{"formula": "CaZn₂", "sg": "P6₃/mmc", "case": "neutral Zn vacancy (VZn) (12-fold site), 36 atoms/cell", "xc": "HSE06", "D(E) averaged from about 0.4 eV below to about 0.4 eV above EF [states/eV per atom]": 0.375}
{"formula": "YHf₃N₄", "sg": "P6₃/mmc", "xc": "HSE06", "D(E) averaged from about 0.4 eV below to about 0.4 eV above EF [states/eV per atom]": 0.236}
{"formula": "ordered YPt₂In₀.₅Ga₀.₅", "sg": "P3̄m1", "case": "Zn at the Pt position (ZnPt) (next to 3 Ga, 4 Pt and 4 Y), 6.25% Zn doping", "xc": "r2SCAN", "D(E) averaged from about 0.4 eV below to about 0.4 eV above EF [states/eV per atom]": 0.466}
{"formula": "Si₇C₃", "sg": "I4̄m2", "case": "neutral C vacancy (VC) (site 2 of 2), 50 atoms/cell", "xc": "LDA", "D(E) averaged from about 0.4 eV below to about 0.4 eV above EF [states/eV per atom]": 0.187}
{"formula": "YPdSn", "sg": "P6̄2m", "case": "Zr at the Y position (ZrY), 11.1% Zr doping", "xc": "HSE06", "D(E) averaged from about 0.4 eV below to about 0.4 eV above EF [states/eV per atom]": 0.286}
{"formula": "TaMo₂CN₂", "sg": "P6̄m2", "case": "neutral Ta vacancy (VTa), 24 atoms/cell", "xc": "r2SCAN+SOC", "D(E) averaged from about 0.4 eV below to about 0.4 eV above EF [states/eV per atom]": 0.295}
{"formula": "Sn₅Ge₃Si₄", "sg": "Pm", "case": "In at the Sn position (InSn) (site 5 of 5), substitution level 1/10", "xc": "r2SCAN+rVV10+SOC", "D(E) averaged from about 0.4 eV below to about 0.4 eV above EF [states/eV per atom]": 0.117}
{"formula": "SrInSn4", "sg": "Immm", "case": "neutral In vacancy, 24-atom cell", "xc": "HSEsol", "D(E) averaged from about 0.4 eV below to about 0.4 eV above EF [states/eV per atom]": 0.349}
{"formula": "Sr₂TaNb₄CO₈", "sg": "Imma", "case": "two dopants in close proximity", "xc": "HISS", "D(E) averaged from about 0.4 eV below to about 0.4 eV above EF [states/eV per atom]": 0.139}
{"formula": "Ni3Cu", "sg": "Cmmm", "case": "neutral Ni vacancy (next to 4 Cu and 8 Ni), 32-atom cell", "xc": "PBEsol", "D(E) averaged from about 0.4 eV below to about 0.4 eV above EF [states/eV per atom]": 1.476, "electron spin polarization in an energy window around EF [%]": -45.55, "net μ_spin per cell [μ_B]": 10.94, "largest local spin magnetic moment μ_spin [μ_B]": 0.564}
{"formula": "YMnSi", "sg": "Pnma", "case": "neutral Si antisite on the Mn site (SiMn), 24 atoms/cell", "xc": "r2SCAN+rVV10", "D(E) averaged from about 0.4 eV below to about 0.4 eV above EF [states/eV per atom]": 0.563, "electron spin polarization in an energy window around EF [%]": -6.01, "net μ_spin per cell [μ_B]": 3.243, "largest local spin magnetic moment μ_spin [μ_B]": 3.758}
{"formula": "CV₂", "sg": "P3̄m1", "xc": "mBEEF", "D(E) averaged from about 0.4 eV below to about 0.4 eV above EF [states/eV per atom]": 0.534}
{"formula": "Sc2SbSe", "sg": "P-6m2", "case": "Sn substituting for Sb, 1 in 12", "xc": "HSE06", "D(E) averaged from about 0.4 eV below to about 0.4 eV above EF [states/eV per atom]": 0.360}
{"formula": "Sn₃Ge₈Si₃", "sg": "P1", "case": "Pb at the Si position (PbSi) (next to 4 Ge), substitution level 1/6", "xc": "SG4", "D(E) averaged from about 0.4 eV below to about 0.4 eV above EF [states/eV per atom]": 0.101}
{"formula": "Yb₄As₃", "sg": "I4̄3d", "case": "Lu at the Yb position (LuYb), substitution level 1/16", "xc": "HSE06", "D(E) averaged from about 0.4 eV below to about 0.4 eV above EF [states/eV per atom]": 0.447}
{"formula": "TiMoNi2Al4", "sg": "Pmm2", "case": "W substituting for Mo, 1 in 4", "xc": "HISS", "D(E) averaged from about 0.4 eV below to about 0.4 eV above EF [states/eV per atom]": 0.366}